First-principles data

Within r2SCAN+rVV10, C₁₀H₂₂O₄SeSn₂ (space group P1̄, no. 2) is found to have a hull distance of 173 meV/atom, an energy of cohesion of 4.15 eV atom⁻¹, a ρ_calc of 2.26 g/cm³ and a formation enthalpy with spin-orbit coupling of -0.316 eV atom⁻¹. LaRh₂Bi (space group R3̄m, no. 166) was studied in r2SCAN, where its La-site V_zz equals -11.3 ×10²¹ V/m², its η_Q(La) equals 0.00, its magnitude of C_Q(La) equals 56.4 MHz, its frequency of the uppermost La NQR line equals 12.1 MHz, its Rh-site V_zz equals 8.23 ×10²¹ V/m² and its η_Q(Rh) equals 0.00.